Computed values

Calculations on the Si PKA in silicon dioxide (low-quartz structure, supercell of 180 atoms at 0 K, struck atom bound to 4 O and launched along [-0.06 -0.94 1 0.29], 48° from the vector to one of them, O at forward distance 1.1 Å and lateral offset 1.2 Å) with r²SCAN molecular dynamics (remark: this method missed its lab check in oxides; from the kinematics of one head-on collision with a free atom) yield an E_min of H ions to transfer E_d (any surviving defect) of 256 eV, an E_min of He ions to transfer E_d (any surviving defect) of 78.3 eV, an E_min of B ions to transfer E_d (any surviving defect) of 42.6 eV, an E_min of F ions to transfer E_d (any surviving defect) of 35.5 eV, an E_min of Ar ions to transfer E_d (any surviving defect) of 35.3 eV and an E_min of As ions to transfer E_d (any surviving defect) of 43.1 eV.
Calculations on the P PKA in indium(III) phosphide (F-43m, No. 216) (PKA bonded to 4 In, 144-atom supercell, 0 K, recoil along [0.75 0.4 1], 54° from the direction to a bonded neighbor, impact parameter 1.4 Å relative to the P atom 3.9 Å ahead) with r²SCAN molecular dynamics (remark: not checked against measurements; may be off, as a trajectory didn't conserve energy well; from the kinematics of one head-on collision with a free atom) yield an E_min of H ions to transfer E_d (any surviving defect) of 85.2 eV, an E_min of He ions to transfer E_d (any surviving defect) of 25.7 eV, an E_min of B ions to transfer E_d (any surviving defect) of 13.6 eV, an E_min of F ions to transfer E_d (any surviving defect) of 11.0 eV, an E_min of Ar ions to transfer E_d (any surviving defect) of 10.6 eV and an E_min of As ions to transfer E_d (any surviving defect) of 12.6 eV.
With r²SCAN molecular dynamics, we obtain for the N PKA in boron nitride (hexagonal BN structure, atom with 3 B neighbours, 192 atoms at 0 K, lattice from r2SCAN+rVV10, recoil direction [0.76 -1 0.24 -0.22] (24° from a bond), passing 0.6 Å from the B atom 1.3 Å along the path) (remark: not checked against measurements; from the kinematics of one head-on collision with a free atom) an E_min of H ions to transfer E_d (any surviving defect) of 124 eV, an E_min of He ions to transfer E_d (any surviving defect) of 45.0 eV, an E_min of B ions to transfer E_d (any surviving defect) of 31.6 eV, an E_min of F ions to transfer E_d (any surviving defect) of 31.8 eV, an E_min of Ar ions to transfer E_d (any surviving defect) of 40.5 eV and an E_min of As ions to transfer E_d (any surviving defect) of 58.6 eV.